Simulation summary

Q: What does rev-vdW-DF2 give for the bond scission of adsorbed CH3C(O)O that gives CH2C(O)O* and H* on molybdenum (111) (remark: not checked against measurements)?
A: The reaction energy (each species adsorbed separately) is -0.36 eV.